Computed values

Within r²SCAN, BaMg2O3 [Immm] is found to have a largest Ba–ligand distance in the first coordination shell of 2.911 Å.
Within HSE, In2Ga4NP4As [P1, #1] (remark: without LO-TO splitting) is found to have a highest optical phonon frequency at Γ of 550 cm⁻¹.
Within ωB97X, MgLu2GeO6 [R-3] is found to have a calculated Eg^dir of 11.46 eV.
Within GGA-PBEsol, Ba2ScTaO6 [P4/mmm] (remark: doubtful) is found to have an orientationally averaged effective hole mass (harmonic average) of 0.718 m_e.
LaCoSi3 [Fmm2, #42] was studied in r²SCAN, where its cell parameter a equals 5.893 Å, its b-axis lattice constant equals 5.891 Å, its unit-cell parameter c equals 9.646 Å, its theoretical density equals 5.596 g/cm³, its average nearest-neighbor distance equals 2.439 Å and its average distance from Co to its 5 nearest neighbors equals 2.291 Å.
Within TM, alpha-Ti [P63/mmc] (-0.5% uniaxial strain along [11-20]) is found to have an electronic density of states near the Fermi level (within about 0.2 eV) of 1.030 states/eV per atom, an average band velocity magnitude at EF of 2.869 10⁵ m/s, a strain energy of 0.481 meV per atom and an axial stress under uniaxial loading (tensile positive) of -0.830 GPa.
Within HSE06+D3(BJ), ZrTe2 [R-3m, #166] (-1.2% [11-20] uniaxial strain) is found to have a calculated energy band gap of 0.0 eV.
Zn2HfO4 [Cmmm, #65] was studied in r2SCAN+D3(BJ)-ATM, where its cell volume per atom equals 12 Å³/atom.